optB88-vdW//rev-vdW-DF2 predicts that the reaction Al(C2H5)2(EtCp)* → Al(C2H5)(EtCp)* + C2H5* on Al-terminated NiAl(100) (remark: this method puts whole depositions too far uphill; an adsorbate's ring lies on the surface, and has nearly left its metal) has a reaction energy at infinite separation of the adsorbed species of -0.37 eV.
optB88-vdW//rev-vdW-DF2 predicts that the reaction RhF5* → RhF4* + F* on Si-terminated MnP-type RhSi(011) (axes b < a < c) precovered with 7.6 F per nm² (surface cell area 1.58 nm²) (remark: this method puts whole depositions too far uphill; the surface itself rearranges; the layer rearranges into a higher form than its reference, and a lower one may exist; an adsorbed state may be short-lived; the search may have missed a lower arrangement of the layer) has a reaction energy at infinite separation of the adsorbed species of -3.38 eV.
optB88-vdW//rev-vdW-DF2 predicts that the reaction CHNH2* → CNH2* + H* on Si-terminated Mo5Si3(110) (remark: not checked against measurements) has a reaction energy at infinite separation of the adsorbed species of -0.45 eV.
HSE06-D3(BJ)//r2SCAN+rVV10 with a CCSD(T) cluster correction gives the etch step (*Si)2Si(OH)2 + OH(g) → (*Si)Si(OH)3 + *Si• (OH• breaking the Si-Si back bond; once the site has reacted with 1 H2O) on (111) surface of silicon with one H atop every top-layer Si atom (1.15 nm² surface cell) (remark: not checked against measurements; the path was followed in a higher electronic state) a ΔE_rxn (separated reactants → product) of -2.83 eV.